Relaxed structures from a DFT study of these cases:
- a Si dangling bond (backed by three C) with added O near the interface of SiO2 on the polar faces of 4H-SiC (model 3)
- a Si dangling bond (backed by three C) near the interface of SiO2 on the polar faces of 4H-SiC (model 3)

They can include metastable forms and reference structures, such as a clean host or a free molecule. Learned potentials proposed many of the starting structures, and made any amorphous part.

A periodic cell (C91H7O63Si119, charge +1), relaxed in r2SCAN:
280
Lattice="11.0972 0 0 -0.4268 11.089 0 -0.2774 0.1456 26.3739" pbc="T T T"
C 4.121 4.501 0.598
C 3.271 7.491 0.585
C 0.035 0.059 0.743
C 8.029 0.794 0.664
C 5.026 1.532 0.691
C 1.955 2.19 0.745
C 10.125 3.019 0.722
C 7.133 3.77 0.672
C 1.15 5.228 0.737
C 5.505 9.651 0.668
C 9.294 5.974 0.788
C 6.308 6.715 0.754
C 0.329 8.18 0.785
C 8.505 8.989 0.814
C 2.412 10.417 0.838
Si 3.712 2.758 1.224
Si 9.768 1.27 1.263
Si 6.735 2.033 1.298
Si 0.722 3.505 1.325
Si 8.845 4.249 1.312
Si 5.846 4.987 1.294
Si 2.863 5.745 1.254
Si 8.024 7.211 1.334
Si 5.008 7.947 1.291
Si 4.186 10.89 1.271
Si -0.109 6.463 1.358
Si 2.025 8.664 1.365
Si 10.225 9.453 1.396
Si 7.169 10.191 1.358
Si 1.62 0.551 1.613
C 9.725 1.284 3.195
C 6.722 2.029 3.192
C 3.717 2.768 3.159
C 0.741 3.507 3.224
C 8.85 4.244 3.211
C 5.853 4.988 3.189
C 2.878 5.737 3.173
C -0.102 6.467 3.247
C 8.011 7.224 3.225
C 5.003 7.948 3.193
C 7.16 10.171 3.235
C 4.164 10.895 3.192
C 2.033 8.673 3.257
C 10.171 9.433 3.278
C 1.608 0.552 3.406
Si 6.295 0.306 3.837
Si 8.433 2.517 3.826
Si 5.431 3.263 3.808
Si 2.453 4.009 3.818
Si 7.57 5.482 3.826
Si 4.577 6.222 3.822
Si 6.717 8.44 3.837
Si 3.339 1.056 3.874
Si 0.306 1.802 3.897
Si 10.56 4.744 3.851
Si 1.605 6.951 3.862
Si 9.72 7.704 3.869
Si 3.737 9.177 3.85
Si 0.762 9.894 3.935
Si 8.874 10.661 3.862
C 6.294 0.304 5.736
C 8.43 2.522 5.731
C 5.435 3.264 5.715
C 2.455 4.009 5.732
C 7.57 5.484 5.73
C 4.577 6.224 5.728
C 6.714 8.437 5.738
C 3.324 1.055 5.767
C 0.315 1.799 5.785
C 10.566 4.749 5.754
C 1.604 6.959 5.764
C 9.713 7.704 5.768
C 3.732 9.182 5.752
C 0.755 9.911 5.814
C 8.863 10.657 5.761
Si 6.717 2.031 6.341
Si 8.856 4.252 6.348
Si 5.857 4.991 6.339
Si 1.607 0.564 6.395
Si 9.706 1.296 6.374
Si 3.736 2.782 6.361
Si 0.752 3.526 6.382
Si 2.878 5.728 6.372
Si -0.102 6.473 6.38
Si 7.999 7.208 6.356
Si 5.005 7.945 6.36
Si 2.034 8.679 6.401
Si 10.138 9.426 6.4
Si 7.148 10.159 6.358
Si 4.165 10.903 6.374
C 6.714 2.029 8.23
C 8.863 4.258 8.241
C 5.853 4.992 8.233
C 8.002 7.213 8.249
C 1.6 0.566 8.295
C 9.708 1.294 8.256
C 3.727 2.782 8.251
C 0.755 3.528 8.287
C 2.869 5.732 8.279
C -0.101 6.486 8.286
C 4.998 7.943 8.256
C 2.026 8.684 8.301
C 10.138 9.433 8.302
C 7.147 10.153 8.252
C 4.154 10.901 8.262
Si 7.146 3.761 8.831
Si 10.984 0.077 8.915
Si 8.001 0.795 8.856
Si 4.997 1.545 8.866
Si 2.036 2.293 8.918
Si 10.139 3.014 8.875
Si 4.145 4.496 8.887
Si 1.166 5.254 8.923
Si 9.286 5.988 8.868
Si 6.292 6.72 8.853
Si 3.298 7.448 8.921
Si 0.321 8.209 8.933
Si 8.43 8.931 8.899
Si 5.435 9.666 8.876
Si 2.451 10.413 8.913
C 7.997 0.784 10.736
C 7.154 3.765 10.7
C 6.293 6.723 10.736
C 10.978 0.094 10.831
C 4.989 1.543 10.755
C 2.039 2.3 10.832
C 10.14 3.008 10.761
C 4.135 4.498 10.787
C 9.29 5.998 10.775
C 3.285 7.442 10.837
C 8.439 8.925 10.819
C 5.432 9.658 10.766
C 2.446 10.413 10.814
C 1.15 5.266 10.874
C 0.32 8.231 10.884
Si 6.713 2.031 11.285
Si 8.867 4.251 11.317
Si 5.867 4.992 11.307
Si 1.604 0.569 11.442
Si 9.659 1.312 11.429
Si 0.73 3.511 11.432
Si -0.136 6.516 11.43
Si 7.984 7.183 11.387
Si 5.008 7.93 11.388
Si 7.136 10.157 11.378
Si 4.165 10.901 11.388
Si 3.758 2.784 11.469
Si 2.875 5.714 11.493
Si 2.049 8.707 11.502
Si 10.129 9.482 11.464
C 6.715 2.007 13.098
C 8.909 4.265 13.139
C 5.877 4.993 13.126
C 1.609 0.577 13.328
C 0.728 3.486 13.306
C 7.991 7.13 13.327
C 5.018 7.885 13.267
C 7.127 10.128 13.258
C 4.191 10.892 13.27
C 9.616 1.323 13.369
C 2.904 5.664 13.439
C 2.084 8.723 13.438
C 10.14 9.526 13.439
C 3.8 2.779 13.45
C 0.029 6.406 13.695
Si 6.313 0.351 13.782
Si 9.579 7.844 13.812
Si 6.705 8.386 13.842
Si 3.365 1.022 13.924
Si 0.257 1.776 13.878
Si 8.275 2.663 13.874
Si 5.647 3.306 13.897
Si 7.542 5.255 13.902
Si 4.658 6.133 13.882
Si 10.514 4.633 13.962
Si 3.863 9.181 13.972
Si 8.746 10.708 13.996
Si 2.409 3.904 14.057
Si 1.79 7.001 14.115
Si 0.824 9.991 14.084
O 10.439 7.1 14.937
C 7.159 3.729 15.122
O 6.457 0.562 15.397
O 3.433 0.817 15.54
O 0.137 1.849 15.493
O 4.867 5.911 15.49
O 6.715 8.233 15.464
O 10.151 4.554 15.563
O 4.264 9.181 15.589
O 8.459 10.668 15.629
O 2.09 3.62 15.684
O 2.067 7.246 15.712
O 1.014 10.229 15.723
H 7.169 3.714 16.207
Si 5.558 8.733 16.502
Si 7.115 11.101 16.467
Si 2.425 0.135 16.61
Si 1.073 2.63 16.56
Si 10.547 4.829 17.112
Si 4.727 6.006 17.096
Si 1.938 6.72 17.245
O 0.583 5.923 17.263
O 6.321 9.932 17.28
O 1.756 1.417 17.362
O 7.931 1.192 17.471
O 3.205 5.774 17.547
O 5.189 7.519 17.497
O 0.136 3.439 17.596
O 5.576 4.85 17.808
O 2.754 10.475 17.806
O 9.378 5.438 18.047
O 1.873 7.763 18.47
Si 7.628 1.645 18.978
O 7.067 3.156 19.027
Si 5.753 4.076 19.221
O 10.535 7.606 19.413
Si 2.609 10.495 19.427
Si 9.649 6.232 19.466
O 4.489 3.143 19.612
O 6.557 0.647 19.689
Si 0.93 8.18 19.736
O 9.025 1.587 19.789
O 1.179 9.792 19.815
O 3.86 9.583 19.921
O 3.089 0.908 20.048
O 8.191 6.636 20.005
O 10.456 5.15 20.378
O 5.993 5.187 20.366
O 5.899 7.841 20.514
Si 3.866 2.154 20.752
Si 6.791 6.525 20.8
Si 4.797 8.902 21.052
O 1.353 7.61 21.198
Si 6.298 0.57 21.304
Si 9.069 1.677 21.399
O 5.045 1.517 21.665
O 2.943 3.029 21.742
O 9.409 3.18 21.841
Si 10.377 4.469 21.843
O 5.6 10.13 21.761
O 10.149 0.653 22.011
O 7.62 1.21 21.985
O 2.789 5.676 22.097
O 3.826 8.097 22.052
Si 2.474 7.253 22.312
O 7.14 6.372 22.376
O 0.709 4.088 22.46
Si 2.311 4.222 22.626
O 9.681 5.556 22.795
O 8.739 9.635 23.255
Si 8.287 5.99 23.44
Si 9.508 11.05 23.448
O 2.015 7.589 23.867
O -0.121 11.006 24.118
O 2.728 4.165 24.207
O 8.681 7.278 24.315
Si 8.061 8.738 24.42
O 9.038 0.833 24.465
O 7.801 4.902 24.504
O 6.454 8.61 24.523
O 5.298 4.151 24.602
O 7.14 2.429 24.66
O 3.961 9.113 24.68
O 5.967 11.1 24.657
O 4.078 6.408 24.756
Si 3.169 7.734 25.049
Si 3.926 4.823 25.102
Si 7.597 0.992 25.182
Si 6.771 3.881 25.191
Si 5.388 9.673 25.184
Si 0.824 0.394 25.559
O 1.36 1.97 25.7
O 8.54 9.442 25.789
O 1.748 10.551 25.788
H 4.755 1.66 25.965
H 9.881 3.19 25.997
H 0.818 5.368 26.012
H 6.049 6.86 26.032
H 9.051 6.136 26.074
H 0.051 8.336 26.06

A periodic cell (C91H7O63Si119, charge +1), relaxed in r2SCAN:
280
Lattice="11.0972 0 0 -0.4268 11.089 0 -0.2774 0.1456 26.3739" pbc="T T T"
C 4.121 4.501 0.592
C 3.272 7.49 0.575
C 0.034 0.053 0.735
C 8.029 0.791 0.658
C 5.026 1.529 0.683
C 1.959 2.179 0.73
C 10.127 3.012 0.714
C 7.132 3.767 0.664
C 1.154 5.221 0.729
C 6.309 6.712 0.745
C 5.506 9.649 0.663
C 9.295 5.968 0.778
C 0.33 8.175 0.774
C 8.506 8.984 0.802
C 2.414 10.418 0.823
Si 3.716 2.76 1.219
Si 9.763 1.265 1.26
Si 6.736 2.031 1.293
Si 0.718 3.503 1.323
Si 8.842 4.245 1.305
Si 5.846 4.985 1.288
Si 2.864 5.745 1.25
Si 8.024 7.206 1.326
Si 5.009 7.946 1.284
Si 4.19 10.889 1.269
Si -0.11 6.458 1.351
Si 2.024 8.657 1.36
Si 10.222 9.447 1.391
Si 7.169 10.188 1.354
Si 1.612 0.544 1.611
C 9.728 1.275 3.188
C 6.725 2.021 3.186
C 3.72 2.761 3.151
C 0.746 3.497 3.215
C 8.853 4.236 3.202
C 5.857 4.981 3.182
C 2.883 5.732 3.166
C -0.098 6.459 3.237
C 8.015 7.216 3.216
C 5.008 7.942 3.185
C 2.038 8.668 3.248
C 7.164 10.162 3.228
C 4.167 10.889 3.187
C 10.175 9.425 3.27
C 1.612 0.543 3.4
Si 6.299 0.299 3.836
Si 8.435 2.51 3.825
Si 5.435 3.257 3.807
Si 2.458 4.003 3.816
Si 10.561 4.737 3.848
Si 7.573 5.476 3.825
Si 4.582 6.217 3.819
Si 6.72 8.432 3.836
Si 3.742 9.17 3.849
Si 3.343 1.049 3.873
Si 0.306 1.794 3.896
Si 1.608 6.944 3.859
Si 9.722 7.696 3.867
Si 0.764 9.886 3.936
Si 8.875 10.652 3.862
C 6.301 0.291 5.732
C 8.436 2.509 5.726
C 5.442 3.254 5.709
C 2.462 3.999 5.723
C 10.572 4.737 5.743
C 7.577 5.474 5.723
C 4.587 6.215 5.719
C 6.721 8.425 5.733
C 3.74 9.171 5.747
C 3.329 1.043 5.762
C 0.32 1.785 5.777
C 1.611 6.949 5.753
C 9.719 7.693 5.76
C 0.761 9.899 5.809
C 8.868 10.645 5.756
Si 6.723 2.018 6.343
Si 8.864 4.24 6.349
Si 5.866 4.981 6.341
Si 1.612 0.55 6.399
Si 9.713 1.281 6.377
Si 3.742 2.771 6.361
Si 0.758 3.512 6.378
Si 2.889 5.718 6.367
Si -0.094 6.463 6.381
Si 8.008 7.198 6.362
Si 5.015 7.933 6.365
Si 2.043 8.666 6.404
Si 10.144 9.412 6.407
Si 7.156 10.145 6.365
Si 4.172 10.891 6.376
C 6.72 2.015 8.226
C 3.733 2.77 8.245
C 8.871 4.245 8.233
C 5.862 4.983 8.229
C 8.013 7.2 8.247
C 1.605 0.551 8.293
C 9.715 1.276 8.254
C 0.761 3.51 8.268
C 2.883 5.723 8.26
C -0.091 6.473 8.273
C 5.01 7.931 8.256
C 2.035 8.672 8.294
C 10.144 9.416 8.298
C 7.156 10.136 8.255
C 4.162 10.888 8.26
Si 7.155 3.748 8.834
Si 10.992 0.053 8.932
Si 8.008 0.777 8.863
Si 5.004 1.531 8.871
Si 2.042 2.278 8.918
Si 10.147 2.998 8.874
Si 4.154 4.484 8.886
Si 1.182 5.236 8.91
Si 9.3 5.976 8.881
Si 6.31 6.708 8.869
Si 3.308 7.435 8.923
Si 0.331 8.193 8.946
Si 8.444 8.911 8.923
Si 5.445 9.653 8.886
Si 2.459 10.398 8.918
C 7.998 0.767 10.735
C 7.156 3.753 10.696
C 6.316 6.714 10.747
C 10.98 0.063 10.841
C 4.99 1.534 10.754
C 2.043 2.287 10.825
C 10.144 2.989 10.752
C 4.142 4.489 10.779
C 1.176 5.238 10.808
C 9.316 5.982 10.765
C 3.295 7.433 10.833
C 8.453 8.903 10.835
C 5.439 9.648 10.77
C 2.451 10.405 10.812
C 0.333 8.209 10.864
Si 6.716 2.022 11.291
Si 8.872 4.247 11.316
Si 5.869 4.989 11.316
Si 9.66 1.29 11.437
Si 0.733 3.516 11.418
Si 5.019 7.92 11.402
Si 7.149 10.136 11.398
Si 4.165 10.892 11.4
Si 1.6 0.559 11.45
Si 3.756 2.782 11.476
Si 2.868 5.704 11.485
Si -0.094 6.482 11.472
Si 8.021 7.161 11.452
Si 2.044 8.698 11.505
Si 10.142 9.434 11.531
C 6.714 1.997 13.099
C 8.902 4.251 13.133
C 5.855 4.987 13.13
C 1.606 0.591 13.328
C 0.709 3.516 13.288
C 5.027 7.881 13.272
C 7.138 10.109 13.269
C 4.188 10.885 13.279
C 9.612 1.297 13.357
C 3.792 2.785 13.449
C 2.864 5.675 13.431
C -0.045 6.471 13.381
C 8.036 7.107 13.371
C 2.079 8.726 13.436
C 10.155 9.466 13.48
Si 6.318 0.335 13.788
Si 3.356 1.029 13.933
Si 0.234 1.798 13.861
Si 8.271 2.662 13.881
Si 5.644 3.306 13.906
Si 10.503 4.76 13.907
Si 7.535 5.277 13.904
Si 4.628 6.145 13.885
Si 6.742 8.354 13.865
Si 3.851 9.168 13.984
Si 8.771 10.658 14.022
Si 2.381 3.921 14.057
Si 1.648 7.005 14.065
Si 9.711 7.69 14.122
Si 0.796 9.995 14.098
C 7.156 3.737 15.121
O 6.439 0.56 15.398
O 0.093 1.869 15.468
O 10.205 4.746 15.518
O 4.842 5.932 15.49
O 6.686 8.253 15.481
O 3.429 0.86 15.55
O 4.223 9.159 15.606
O 8.447 10.698 15.644
O 2.045 3.643 15.678
O 1.857 7.189 15.679
O 9.846 7.592 15.682
O 1.026 10.263 15.726
H 7.162 3.735 16.206
Si 1.003 2.663 16.545
Si 5.541 8.749 16.515
Si 7.101 11.11 16.473
Si 2.407 0.184 16.614
Si 10.497 4.903 17.104
Si 4.701 6.042 17.095
Si 1.867 6.756 17.243
O 1.71 1.464 17.349
O 6.289 9.958 17.293
O 7.896 1.218 17.469
O -0.002 3.446 17.53
O 0.591 5.873 17.482
O 3.173 5.856 17.522
O 5.191 7.536 17.518
O 5.523 4.862 17.805
O 2.741 10.545 17.821
O 9.311 5.477 18.04
O 1.837 7.858 18.422
Si 7.604 1.673 18.972
O 7.045 3.186 19.03
Si 5.731 4.107 19.219
Si 9.626 6.277 19.441
O 10.511 7.652 19.428
Si 2.59 10.535 19.436
O 4.472 3.176 19.634
O 6.536 0.681 19.697
Si 0.909 8.227 19.713
O 9.004 1.606 19.782
O 1.161 9.838 19.834
O 3.84 9.618 19.928
O 8.181 6.683 20.022
O 3.076 0.94 20.076
O 5.978 5.226 20.356
O 10.427 5.185 20.359
O 5.885 7.879 20.515
Si 3.858 2.183 20.77
Si 6.776 6.561 20.793
Si 4.783 8.938 21.05
O 1.362 7.633 21.166
Si 6.287 0.601 21.31
Si 9.061 1.696 21.387
O 5.041 1.554 21.685
O 2.931 3.049 21.765
O 9.412 3.194 21.832
Si 10.359 4.499 21.815
O 5.583 10.162 21.771
O 10.142 0.669 22.002
O 7.619 1.226 21.993
O 2.795 5.7 22.094
O 3.821 8.129 22.059
Si 2.469 7.278 22.288
O 0.694 4.136 22.446
O 7.108 6.4 22.378
Si 2.294 4.255 22.619
O 9.652 5.566 22.785
O 8.735 9.641 23.247
Si 8.262 6.005 23.425
Si 9.503 11.058 23.43
O 2.014 7.595 23.857
O -0.124 11.005 24.107
O 2.699 4.196 24.21
O 8.672 7.282 24.315
Si 8.059 8.742 24.41
O 9.044 0.83 24.469
O 7.771 4.923 24.499
O 6.452 8.62 24.521
O 5.278 4.128 24.6
O 7.153 2.436 24.655
O 3.955 9.122 24.683
O 5.962 11.11 24.658
O 4.089 6.412 24.755
Si 3.17 7.734 25.031
Si 3.917 4.827 25.091
Si 7.599 0.995 25.173
Si 6.761 3.883 25.179
Si 5.385 9.68 25.175
Si 0.813 0.389 25.549
O 1.371 1.963 25.699
O 8.542 9.443 25.783
O 1.755 10.567 25.784
H 4.757 1.657 25.958
H 9.883 3.182 25.989
H 0.824 5.359 26.003
H 6.051 6.856 26.024
H 0.05 8.33 26.05
H 9.05 6.13 26.062

A periodic cell (C91H7O63Si119, net moment 1 μB), relaxed in r2SCAN:
280
Lattice="11.0972 0 0 -0.4268 11.089 0 -0.2774 0.1456 26.3739" pbc="T T T"
C 4.126 4.495 0.595
C 3.276 7.484 0.579
C 0.04 0.051 0.738
C 8.034 0.787 0.661
C 5.031 1.524 0.688
C 1.961 2.183 0.741
C 10.131 3.011 0.718
C 7.137 3.763 0.667
C 1.156 5.22 0.733
C 6.314 6.708 0.749
C 5.511 9.644 0.666
C 9.3 5.966 0.782
C 0.335 8.172 0.78
C 8.512 8.982 0.809
C 2.418 10.409 0.832
Si 3.718 2.751 1.223
Si 9.774 1.262 1.263
Si 6.74 2.026 1.298
Si 0.728 3.497 1.324
Si 8.851 4.241 1.31
Si 5.852 4.98 1.293
Si 2.868 5.738 1.254
Si 8.031 7.203 1.331
Si 5.014 7.94 1.289
Si 4.192 10.883 1.271
Si -0.103 6.455 1.356
Si 2.031 8.656 1.363
Si 10.231 9.445 1.395
Si 7.176 10.183 1.358
Si 1.627 0.543 1.61
C 9.732 1.274 3.19
C 6.729 2.019 3.189
C 3.725 2.759 3.155
C 0.749 3.496 3.219
C 8.857 4.234 3.206
C 5.861 4.978 3.184
C 2.887 5.728 3.168
C -0.095 6.457 3.241
C 8.019 7.214 3.219
C 5.012 7.939 3.188
C 7.167 10.161 3.231
C 4.171 10.886 3.188
C 2.042 8.663 3.251
C 10.179 9.423 3.273
C 1.617 0.541 3.4
Si 6.303 0.296 3.839
Si 8.442 2.507 3.827
Si 5.439 3.253 3.809
Si 2.461 3.999 3.818
Si 7.579 5.473 3.827
Si 4.586 6.213 3.821
Si 6.726 8.43 3.838
Si 3.347 1.046 3.875
Si 0.313 1.791 3.897
Si 10.568 4.734 3.85
Si 1.613 6.941 3.862
Si 9.728 7.693 3.869
Si 3.745 9.166 3.851
Si 0.77 9.883 3.935
Si 8.882 10.65 3.863
C 6.304 0.291 5.734
C 8.44 2.508 5.728
C 5.445 3.253 5.711
C 2.465 3.997 5.725
C 10.575 4.736 5.747
C 7.581 5.472 5.725
C 4.589 6.213 5.721
C 6.724 8.424 5.734
C 3.743 9.17 5.749
C 3.333 1.042 5.764
C 0.324 1.784 5.778
C 1.614 6.947 5.756
C 9.723 7.692 5.762
C 0.764 9.898 5.81
C 8.872 10.644 5.757
Si 6.727 2.019 6.344
Si 5.869 4.98 6.342
Si 1.614 0.55 6.398
Si 9.716 1.281 6.377
Si 3.745 2.77 6.362
Si 0.761 3.511 6.379
Si 8.866 4.24 6.35
Si 2.89 5.717 6.369
Si -0.093 6.461 6.382
Si 8.01 7.197 6.361
Si 5.017 7.933 6.365
Si 2.044 8.666 6.404
Si 10.146 9.412 6.405
Si 7.159 10.145 6.364
Si 4.175 10.89 6.377
C 6.724 2.015 8.228
C 3.737 2.768 8.246
C 8.874 4.244 8.234
C 5.866 4.981 8.23
C 8.016 7.199 8.246
C 1.609 0.55 8.293
C 9.72 1.276 8.255
C 0.765 3.51 8.271
C 2.886 5.72 8.263
C -0.087 6.471 8.275
C 5.013 7.929 8.255
C 2.039 8.671 8.295
C 10.148 9.416 8.298
C 7.16 10.137 8.253
C 4.166 10.887 8.261
Si 7.159 3.749 8.833
Si 10.993 0.054 8.927
Si 8.011 0.778 8.86
Si 5.007 1.532 8.87
Si 2.045 2.278 8.916
Si 10.149 2.999 8.873
Si 4.157 4.485 8.886
Si 1.183 5.236 8.909
Si 9.302 5.975 8.877
Si 6.31 6.708 8.865
Si 3.31 7.435 8.921
Si 0.333 8.192 8.941
Si 8.445 8.912 8.915
Si 5.448 9.653 8.882
Si 2.461 10.398 8.915
C 8.005 0.767 10.734
C 7.163 3.752 10.698
C 6.318 6.711 10.745
C -0.112 0.063 10.84
C 4.997 1.531 10.754
C 2.048 2.284 10.825
C 10.15 2.989 10.753
C 4.149 4.486 10.78
C 1.178 5.237 10.815
C 9.318 5.98 10.764
C 3.3 7.43 10.832
C 8.456 8.903 10.829
C 5.444 9.646 10.768
C 2.457 10.402 10.811
C 0.337 8.207 10.865
Si 6.724 2.018 11.286
Si 8.881 4.243 11.312
Si 5.877 4.983 11.311
Si 1.609 0.555 11.443
Si 9.669 1.29 11.429
Si 0.741 3.51 11.414
Si 8.023 7.158 11.433
Si 5.025 7.916 11.394
Si 7.155 10.136 11.388
Si 4.173 10.888 11.393
Si 3.764 2.776 11.469
Si 2.876 5.699 11.478
Si -0.089 6.478 11.457
Si 2.052 8.694 11.497
Si 10.148 9.435 11.51
C 6.719 1.998 13.096
C 8.908 4.254 13.134
C 5.862 4.989 13.128
C 1.61 0.586 13.326
C 0.715 3.514 13.292
C 5.031 7.882 13.268
C 7.141 10.112 13.263
C 4.193 10.883 13.276
C 9.617 1.3 13.355
C 3.796 2.782 13.448
C 2.871 5.674 13.433
C -0.045 6.471 13.395
C 8.034 7.115 13.359
C 2.083 8.721 13.435
C 10.155 9.466 13.475
Si 6.325 0.335 13.777
Si 6.744 8.355 13.847
Si 3.365 1.025 13.922
Si 0.244 1.792 13.851
Si 8.285 2.655 13.866
Si 5.652 3.302 13.896
Si 10.514 4.744 13.898
Si 7.543 5.269 13.89
Si 4.636 6.14 13.871
Si 2.393 3.914 14.047
Si 9.714 7.691 14.012
Si 3.859 9.163 13.971
Si 8.777 10.663 14.002
Si 1.667 6.997 14.055
Si 0.81 9.99 14.082
C 7.168 3.73 15.115
O 6.449 0.554 15.393
O 3.434 0.849 15.545
O 0.102 1.861 15.463
O 10.223 4.769 15.523
O 4.85 5.935 15.483
O 6.707 8.252 15.471
O 9.896 7.563 15.622
O 4.233 9.15 15.601
O 8.46 10.679 15.636
O 2.057 3.636 15.679
O 1.849 7.178 15.681
O 1.028 10.248 15.721
H 7.175 3.724 16.2
Si 1.02 2.648 16.533
Si 5.554 8.743 16.5
Si 7.112 11.101 16.459
Si 2.413 0.17 16.601
Si 10.519 4.88 17.108
Si 4.717 6.039 17.083
Si 1.882 6.744 17.239
O 1.719 1.448 17.346
O 6.303 9.949 17.286
O 7.913 1.202 17.465
O 0.015 3.426 17.529
O 0.604 5.862 17.494
O 3.191 5.853 17.523
O 5.213 7.53 17.511
O 5.536 4.857 17.798
O 2.746 10.531 17.813
O 9.33 5.467 18.04
O 1.846 7.847 18.421
Si 7.615 1.661 18.964
O 7.055 3.174 19.021
Si 5.742 4.098 19.209
Si 9.64 6.264 19.445
O 10.522 7.642 19.426
Si 2.599 10.526 19.427
O 4.483 3.167 19.625
O 6.543 0.672 19.691
Si 0.922 8.216 19.713
O 9.012 1.596 19.781
O 1.171 9.828 19.831
O 3.849 9.61 19.922
O 8.192 6.671 20.017
O 3.083 0.932 20.066
O 5.991 5.214 20.349
O 10.44 5.174 20.363
O 5.896 7.869 20.511
Si 3.864 2.176 20.761
Si 6.787 6.55 20.791
Si 4.792 8.928 21.044
O 1.372 7.625 21.167
Si 6.293 0.594 21.304
Si 9.067 1.686 21.388
O 5.044 1.543 21.676
O 2.937 3.045 21.753
O 9.421 3.185 21.828
Si 10.368 4.489 21.821
O 5.593 10.154 21.761
O 10.144 0.657 22.003
O 7.62 1.225 21.986
O 2.799 5.692 22.09
O 3.83 8.118 22.05
Si 2.478 7.271 22.294
O 0.704 4.126 22.448
O 7.119 6.385 22.373
Si 2.305 4.246 22.622
O 9.659 5.558 22.784
O 8.743 9.636 23.25
Si 8.269 5.996 23.43
Si 9.509 11.053 23.44
O 2.021 7.593 23.855
O -0.119 11.009 24.11
O 2.715 4.184 24.206
O 8.677 7.278 24.308
Si 8.064 8.739 24.415
O 9.04 0.831 24.462
O 7.781 4.91 24.495
O 6.457 8.614 24.516
O 5.288 4.133 24.6
O 7.149 2.429 24.656
O 3.965 9.112 24.679
O 5.968 11.101 24.657
O 4.085 6.406 24.751
Si 3.173 7.731 25.043
Si 3.925 4.822 25.101
Si 7.601 0.99 25.182
Si 6.766 3.877 25.188
Si 5.391 9.673 25.183
Si 0.828 0.388 25.556
O 1.367 1.963 25.695
O 8.546 9.439 25.784
O 1.752 10.544 25.78
H 4.761 1.652 25.963
H 9.887 3.18 25.993
H 0.825 5.359 26.008
H 6.056 6.852 26.027
H 9.058 6.126 26.067
H 0.057 8.329 26.056
